Simulation summary

Calculations on LiMnSnO$_{4}$ (Pmc2$_{1}$, no. 26) (spins alternating (001) planes) with DFT (PBEsol) yield a calculated lowest direct bandgap of 0.448 eV.

Calculations on InN (-1.2% biaxial strain in the (0001) plane) with HSE03 yield a calculated lowest direct bandgap of 0.394 eV. Experiment gives unstrained InN (P63mc) a band gap of 0.7 eV (300 K, direct).

With DFT (PBEsol), we obtain for ordered Ga$_{0.75}$Al$_{0.25}$N (Pm, no. 6) a shortest Ga–neighbor distance in the first coordination shell of 1.936 Å and a longest Ga bond length in the first coordination shell of 1.962 Å.

Calculations on a nanosheet of GaTe (on the lattice of GaSe) with PW91 yield an ionization energy of 4.33 eV.

Calculations on the barium hafnium ruthenium oxide Ba₂HfRuO₆ (P4/mmm, No. 123) with r2SCAN meta-GGA (remark: not the ground state) yield a magnetization M of 0.22 μB per atom.

Calculations on CN₂Ta₂W (P6̄m2, No. 187) with optB88-vdW yield a DOS within ~0.2 eV of E$_{F}$ of 0.273 states/eV per atom.

Calculations on ordered Sc$_{0.25}$In$_{0.75}$N (Pm-3m, no. 221) (+2.4% uniaxial strain along [111], other dimensions held) with SCAN (remark: doubtful: so small a gap may close between the k-points) yield a calculated electronic band gap of 0.10 eV.

With DFT-LDA, we obtain for GaAlNP (P3m1) (remark: without LO-TO splitting) a highest phonon wavenumber at q = 0 (without LO–TO splitting) of 556 cm-1.

Calculations on TaVO4 (Cmmm) with DFT (PBE) yield a DOS within ~0.2 eV of E$_{F}$ of 0.508 states/eV per atom and a spin polarization near the Fermi level of 95.05 %.

With SevenNet-l3i5+D3(BJ) (machine-learned potential), we obtain for Y$_{3}$InN$_{4}$ (R-3m, no. 166) an enthalpy of formation of -1.39 eV atom⁻¹.

With PET-MAD-S 1.6 (machine-learned potential), we obtain for Al$_{3}$As$_{2}$Sb (P3m1, no. 156) a volume of 25.0 Å^3/atom.

Calculations on Sc$_{3}$In$_{2}$Ga$_{3}$ (P-6m2, no. 187) (+2% uniaxial strain along [0001]) with revPBE yield a calculated electronic band gap of 0.00 eV.

Calculations on CaTaB$_{4}$C$_{4}$ (P4/m, no. 83) with MS2 yield a DOS within ~0.2 eV of E$_{F}$ of 0.145 states/eV per atom.

With SevenNet-0 (machine-learned potential), we obtain for Pd4GeSi3 (Pmc21) (remark: doubtful: it relaxed to a cell whose proportions differ from the given one's by over 8%) a G$_{H}$ of 27.10 GPa and a polycrystalline Young's modulus (Hill) of 76.01 GPa.

With HSE06 hybrid DFT, we obtain for Ba$_{3}$SnTi$_{2}$O$_{9}$ (P4/mmm, no. 123) (at 4 GPa) a calculated electronic band gap of 3.26 eV.

With SevenNet-l3i5 (machine-learned potential), we obtain for ordered Ge$_{0.5}$Si$_{0.5}$O$_{2}$ (C2, no. 5) (+4.5% biaxial strain in the (001) plane) a volume of 17.7 Å^3/atom.